The reaction N-H* + Hf(NEtMe)4 → N-Hf(NEtMe)3* + HNEtMe (Hf(NEtMe)4 = tetrakis(ethylmethylamido)hafnium) at a full inhibitor layer of acetylacetone (enol) (bound by Hacac + NH2* → C5H7O2* + NH3; 3.4 per nm²), less one molecule per cell, on amorphous Si3N4, surface groups: 4.3 NH2/nm² + 4.3 NH/nm² (1.16 nm² cell, gas at 10 Pa) was studied in transition-state theory on r²SCAN+rVV10 (remark: not checked against measurements; crowded by its periodic images; from a constrained structure, not a true saddle; its edge-sharing tetrahedra may be unusually reactive; one patch of a glass that a learned potential made; the slab has a lower form; with estimated vibrations), where its lg(r_net / s⁻¹) per site, competing pathways excluded, T = 150 °C equals -23.6, its lg(r_net / s⁻¹) per site, competing pathways excluded, T = 250 °C equals -20.0 and its lg(r_net / s⁻¹) per site, competing pathways excluded, T = 350 °C equals -17.5.
The reaction Ru(chd)(CO)3 → Ru(chd)(CO)2* + CO (Ru(chd)(CO)3 = tricarbonyl(1,3-cyclohexadiene)ruthenium) at a full inhibitor layer of trimethoxy(propyl)silane (bound by Si(nPr)(OMe)3 + H* → SiC5H13O2* + CH4O; 2.8 per nm²) on a-SiO2 (4.1 OH/nm²) (1.45 nm² cell, gas at 10 Pa) was studied in transition-state theory on rev-vdW-DF2//r²SCAN+rVV10 (remark: not checked against measurements; from a constrained structure, not a true saddle; one patch of a glass that a learned potential made; the final products' energy is unknown; the slab has a lower form; with estimated vibrations), where its lg(r_net / s⁻¹) per site, competing pathways excluded, T = 150 °C equals -47.2, its lg(r_net / s⁻¹) per site, competing pathways excluded, T = 250 °C equals -38.3 and its lg(r_net / s⁻¹) per site, competing pathways excluded, T = 350 °C equals -32.1.
Within transition-state theory on r²SCAN+rVV10, the reaction RuCp2 → C10H9Ru* + H* (by C-H scission, with the H going to the surface's N; RuCp2 = bis(cyclopentadienyl)ruthenium) at a full inhibitor layer of 3-hexyne (bound by hexyne → C6H9* + ½ H2; 2.8 per nm²), less one molecule per cell, on bare (100) face of TiN (1.78 nm² cell, gas at 10 Pa) (remark: not checked against measurements; the product can fall back, so it assumes a further step that takes 1 s; with estimated vibrations) is found to have a lg(r_net / s⁻¹) per site, competing pathways excluded, T = 150 °C of -15.1, a lg(r_net / s⁻¹) per site, competing pathways excluded, T = 250 °C of -14.5 and a lg(r_net / s⁻¹) per site, competing pathways excluded, T = 350 °C of -14.1.
Within transition-state theory on r²SCAN+rVV10, the reaction CH3O3S* + H2 → MeSO3H + H* at a full inhibitor layer of methanesulfonic acid (bound by MeSO3H → CH3SO3* + ½ H2; 6.1 per nm²) on clean tungsten (110) surface (1.48 nm² cell, gas at 10 Pa) (remark: this method missed its lab check on layers' densities and losses; a higher saddle may lie on the way; the loss may only thin the layer) is found to have a lg(r_net / s⁻¹) per site, competing pathways excluded, T = 150 °C of -9.5, a lg(r_net / s⁻¹) per site, competing pathways excluded, T = 250 °C of -7.1, a lg(r_net / s⁻¹) per site, competing pathways excluded, T = 350 °C of -5.4 and a lg(r_net / s⁻¹) per site, competing pathways excluded, T = 450 °C of -4.2.
The reaction PhPO3H2 → C6H6O3P* + H* (by C-H scission; PhPO3H2 = phenylphosphonic acid) on clean ruthenium (0001) surface (1.01 nm² cell, gas at 10 Pa) was studied in transition-state theory on optB88-vdW//r²SCAN+rVV10 (remark: r2SCAN+rVV10 missed its lab check on sticking probabilities; assumes that the H is carried off; with estimated vibrations), where its lg(r_net / s⁻¹) per site, competing pathways excluded, T = 150 °C equals 3.8, its lg(r_net / s⁻¹) per site, competing pathways excluded, T = 250 °C equals 4.2, its lg(r_net / s⁻¹) per site, competing pathways excluded, T = 350 °C equals 4.2 and its lg(r_net / s⁻¹) per site, competing pathways excluded, T = 450 °C equals 4.2.
The reaction WF6 → WF5* + F* on a-Al2O3 (7.2 OH/nm²) (1.11 nm² cell, gas at 10 Pa) was studied in transition-state theory on r²SCAN+rVV10 (remark: this method missed its lab check on sticking probabilities; a higher saddle may lie on the way; includes a surface proton's move; one patch of a glass that a learned potential made; other bonds change too; the product can fall back, so it assumes a further step that takes 1 s; the saddle may be that of another motion; the slab has a lower form), where its lg(r_net / s⁻¹) per site, competing pathways excluded, T = 150 °C equals -2.8, its lg(r_net / s⁻¹) per site, competing pathways excluded, T = 250 °C equals -2.0, its lg(r_net / s⁻¹) per site, competing pathways excluded, T = 350 °C equals -1.6 and its lg(r_net / s⁻¹) per site, competing pathways excluded, T = 450 °C equals -2.8.